First-principles data

When monoclinic LiP₂VS₆ (P2/c) is calculated with LDA (remark: not the ground state), the magnetic moment per atom is 0.16 μB/atom.